crystal & symmetry & case & method & result \\
\hline
tetragonal PbTe$_2$ (lead telluride) & I4/mcm & - & GGA-PBEsol & density of electronic states g(E) within roughly 0.4 eV on either side of the Fermi level 0.215 states/eV per atom \\
tetragonal CdSc$_2$Zn intermetallic & P4/mmm & - & HSE06 hybrid DFT & density of electronic states g(E) within roughly 0.4 eV on either side of the Fermi level 0.552 states/eV per atom \\
monoclinic Sc$_3$N$_2$ (scandium nitride) & C2/m & - & r2SCAN meta-GGA & density of electronic states g(E) within roughly 0.4 eV on either side of the Fermi level 0.365 states/eV per atom \\
V2MoCr & Immm & - & HSE06 hybrid DFT & density of electronic states g(E) within roughly 0.4 eV on either side of the Fermi level 0.726 states/eV per atom \\
cubic Mg$_4$Zn$_3$CdIn$_4$ intermetallic & P-43m & - & r²SCAN+D4 & density of electronic states g(E) within roughly 0.4 eV on either side of the Fermi level 0.333 states/eV per atom; ΔH$_{mix}$ relative to MgZnIn (F-43m) and MgCdIn (F-43m) 1.748 meV atom⁻¹ \\
TaNbCo6Al4 & I4/mmm & -0.75% biaxial strain in the (001) plane & AM05 & density of electronic states g(E) within roughly 0.4 eV on either side of the Fermi level 0.579 states/eV per atom \\
La3GaO & Pm-3m & - & PBEsol+SOC & density of electronic states g(E) within roughly 0.4 eV on either side of the Fermi level 0.679 states/eV per atom \\
monoclinic SrY$_3$Si$_4$ (strontium yttrium silicide) & Cm & - & DFT-LDA & density of electronic states g(E) within roughly 0.4 eV on either side of the Fermi level 0.570 states/eV per atom; ΔH$_{mix}$ relative to YSi (Cmcm) and SrSi (Cmcm) 67.82 meV atom⁻¹ \\
orthorhombic Mn$_3$FeAl$_6$ intermetallic & Amm2 & - & AM05 & density of electronic states g(E) within roughly 0.4 eV on either side of the Fermi level 0.787 states/eV per atom; degree of spin polarisation around E$_F$ -58.83 %; maximum local spin moment 1.586 μB \\
monoclinic Nb$_4$CuAgAl$_6$ intermetallic & C2/m & - & SOGGA & density of electronic states g(E) within roughly 0.4 eV on either side of the Fermi level 0.454 states/eV per atom \\
monoclinic Ag$_3$Au$_3$Zn$_4$ intermetallic & C2/m & - & optB88-vdW & density of electronic states g(E) within roughly 0.4 eV on either side of the Fermi level 0.252 states/eV per atom \\
tetragonal Sc$_2$BiGaO (scandium bismuth gallium oxide) & P4/mmm & - & DFT-LDA & density of electronic states g(E) within roughly 0.4 eV on either side of the Fermi level 0.678 states/eV per atom; maximum phonon frequency at Γ (simulation cell) 491.7 cm^-1 \\